DFT results

| Compound | Space group | System | Theory | Remark | Result |
|---|---|---|---|---|---|
| ScHfIrAg | F-43m | on the lattice of ScHfIrRh | HSE06 | - | theoretical band gap 0.00 eV |
| Sc2AsSe | Pmmn | - | LDA | - | density of states within about 0.2 eV of the Fermi level 0.349 states/eV per atom |
| AgGaCl3Br | P1 | - | PBEsol | - | static dielectric constant 5.4 |
| Al5PSb4 | R3m | P = 3 GPa | PBEsol | - | lowest optical phonon at the zone centre (negative if imaginary) 35.03 cm⁻¹; mean lattice thermal conductivity at 300 K 17.28 W/(m K); lattice thermal conductivity across the c axis at 300 K 19.14 W/(m K); mean lattice thermal conductivity at 300 K with a single isotope of each element 17.49 W/(m K) |
| LaAuGa2 | R-3m | +3% biaxial strain in the (0001) plane, other dimensions held | r2SCAN+SOC | - | density of states within about 0.2 eV of the Fermi level 0.415 states/eV per atom; mean Fermi velocity 5.970 10⁵ m/s; energy relative to the unstrained cell 26.07 meV/atom; mean in-plane stress, positive in tension 5.872 GPa |
| ZnCd3O8 | R-3 | - | WC | doubtful: it includes the strain energy of another functional's geometry | formation energy -0.59 eV/atom |
| TaTiNb4Si4 | P4/m | +1% biaxial strain in the (001) plane | HSE03 | - | theoretical band gap 0.00 eV |
| La2Rh | R-3m | (0001) in-plane biaxial strain of -1.6% | MS2 | - | density of states within about 0.2 eV of the Fermi level 1.052 states/eV per atom; mean Fermi velocity 3.419 10⁵ m/s |
| AlInO2 | I4mm | - | PBEsol+D3(BJ)-ATM | - | volume 14.8 Å³/atom |
| BeZn2STe2 | P63mc | (11-20) in-plane biaxial strain of +1.5% | HSE06 | - | lowest optical phonon at the zone centre (negative if imaginary) 30.94 cm⁻¹ |
| HfTiN2S | I4mm | - | AM05 | doubtful | mean electron effective mass 0.24 m_e |
| InGa3PSb3 | P3m1 | - | HISS | - | volume 27.6 Å³/atom |
| W2CuNi | P4/mmm | - | WC | - | formation energy 0.23 eV/atom |
| CsHS | P21/m | +1% biaxial strain in the (010) plane | HSE06 | - | theoretical band gap 4.23 eV |
| MgHf2O5 | Cmcm | - | PBEsol | - | bulk modulus 156 GPa |
| fluorite-type PtAl2 | Fm-3m | [111] axis strained by +2.4%, remaining dimensions unchanged | PBEsol | without LO-TO splitting | highest zone-center phonon frequency 286 cm-1 |